Calculated properties

Crystal & Space group & System & Functional & Remark & Formation energy [eV/atom] & measured \\
\hline
ScGeSbSe4 & R3m & - & SCAN & doubtful: it includes the strain energy of another functional's geometry & -0.79 & - \\
Zr₃Ir₂PdZnIn₂ & No. 38 & - & GGA-PBEsol & - & -0.69 & - \\
LaFBr2 & R3m & - & r²SCAN & doubtful: it includes the strain energy of another functional's geometry & -3.15 & - \\
Ta₂MoPt & No. 123 & - & RPA@r2SCAN & - & -0.38 & - \\
Pb₂SSe & No. 123 & - & PET-OMAD-S (machine-learned potential) & - & -0.53 & - \\
Co₂Cu₂In₂BiSb & No. 1 & P1-ordered, unlike-pair fraction 50% & HSE06 & doubtful: it includes the strain energy of another functional's geometry & 0.24 & - \\
BaV₂PbO₆ & No. 123 & - & r²SCAN & - & -2.57 & - \\
KSmS₂ & No. 166 & - & MACE-MPA-0 (machine-learned potential) & - & -1.88 & - \\
Ru3AgCu4 & Cm & - & SevenNet-0 (machine-learned potential) & - & 0.33 & - \\
wurtzite mercury sulfide & - & - & AM05 & - & -0.28 & HgS (α, P3121): formation enthalpy -58 kJ/mol \\
Rb₃TaSe₄ & No. 217 & - & GGA-PBEsol & - & -1.06 & - \\
Al₂PbZrO₆ & No. 146 & R3-ordered, unlike-pair fraction 54% & SevenNet-l3i5 (machine-learned potential) & - & -2.56 & - \\